Simulation summary

unsupported 6-cation-layer (100) slab cleaved from ferroelectric o-ZrO2 (Pca21), polar axis [001], HCl-covered surfaces (1 HCl/26 Å² each); LDA on r²SCAN+rVV10 geometries (remark: not checked against measurements); surface formation energy (mean of both faces, relative to the crystal and free HCl at 0 K) 0.44 J/m^2; E − E_ref (ref.: bulk monoclinic P21/c with isolated HCl at 0 K) 158.7 meV per cation; energy of the parent bulk crystal relative to the bulk monoclinic (P21/c) phase 40.1 meV per cation; binding energy per adsorbed HCl relative to the pristine film (negative for favorable binding) -2.079 eV
unsupported 16-cation-layer (110) slab cleaved from ferroelectric o-HfO2 (Pca21), polar axis ∥ c, adsorbate-free; r²SCAN+rVV10 (remark: not checked against measurements); surface formation energy (mean of both faces) 2.08 J/m^2; energy with respect to the bulk monoclinic (P21/c) phase 340.3 meV per cation; energy of the parent bulk crystal relative to the bulk monoclinic (P21/c) phase 44.8 meV per cation; unsigned vacuum potential jump ΔV_vac between opposite faces 0.01 eV
unsupported 6-cation-layer (100) slab cleaved from ferroelectric o-Hf0.5Zr0.5O2 (Pca21), polar c axis, alternating Hf and Zr planes, under -1.5% biaxial strain, clean surfaces; r²SCAN on r²SCAN+rVV10 geometries (remark: not checked against measurements); surface formation energy (mean of both faces, relative to the equally strained crystal) 1.62 J/m^2; energy difference ΔE relative to the undeformed monoclinic (P21/c) bulk crystal 499.7 meV per cation; relative energy of the identically strained bulk counterpart (unstrained monoclinic P21/c bulk taken as zero) 82.1 meV per cation; vacuum level on the side the polarization points toward minus that on the opposite side -0.20 eV